Formula; Symmetry; Method; Lattice parameter along the a axis [Å]; b [Å]; Unit-cell parameter c [Å]; Calculated density [g cm⁻³]; ⟨d_NN⟩ [Å]; Average nearest-neighbor distance for tellurium atoms [Å]
BiNbTe4; Pmn21; PBE+D3(BJ); 3.794; 7.509; 12.65; 7.487; 2.820; 2.799